Computed values

Within revPBE, AgCd (space group P-6m2, hexagonal) is found to have a density of states within about 0.2 eV of the Fermi level of 0.320 states/eV per atom, a mean Fermi velocity of 12.61 10⁵ m/s, a shear modulus (Hill average) of 22.89 GPa, a Young's modulus (Hill average) of 61.86 GPa, an elastic constant C11 of 90.98 GPa and an elastic constant C12 of 59.06 GPa. Within GGA-PBEsol, PbSrSb4O12 (space group P-31m) (remark: doubtful) is found to have a hole mass (harmonic mean over directions) of 2.562 m_e. Sr2ZrTiO6 (space group I4/m, tetragonal) was studied in vdW-DF, where its formation energy equals -3.53 eV/atom. Within PET-OMAD-S (machine-learned potential), NaAg4Sb2 (space group R-3m, rhombohedral) is found to have a lowest optical phonon at the zone centre (negative if imaginary) of 39.27 cm⁻¹.